First-principles data

compound  space group  case  theory  remark  E_vac − E_VBM [eV]
GaB3N3P  P3m1  (11-20) surface, 4.3 Å film  optPBE-vdW  -  5.3
Hf3Ti2S2Se8  C2/m, #12  two-dimensional crystal, thickness of 2 layers  mBEEF  -  6.0
CuInTe2 (copper indium ditelluride)  Pmn2_1, #31  (100) face, 11.0 Å slab  HISS+SOC  -  5.2
CdI2 (cadmium diiodide)  P-3m1, #164  two-dimensional crystal, thickness of 2 layers  HSE06+D3  -  7.0
ZnBr2 (zinc(II) bromide)  -  neutral Zn-on-Br antisite (Zn(Br)) in a sheet, 36-atom supercell  r2SCAN+D3(BJ)-ATM  doubtful  5.3
LiH2N  -  Ni at the Li position (Ni(Li)) in a sheet, 25% Ni substitution  HSE12s  doubtful  4.9
(110) SrCa3Ge2 surface  Pmc2_1, #26  8.5 Å slab  HSE  -  2.6
CsRbZn2P2  P-3m1  (11-20) surface, 4.1 Å film  HISS  -  3.2
Cd2HgTe3  -  (100) surface slab, approximately 14 Å in thickness, {11-20}-oriented in the parent hexagonal frame, selenium in place of the outermost tellurium  PBEsol+D3(BJ)-ATM  -  5.4
Hf2SnS6  P-31m, #162  two-dimensional crystal, thickness of 3 layers  rVV10  -  6.6
FrZnBi  -  (11-20) surface slab, approx. thickness 9 Å, As instead of the outermost Bi  GGA-PBEsol  -  3.3
(11-20) TiSi2C3 surface  P3m1, #156  7.8 Å slab  r2SCAN+rVV10  -  4.7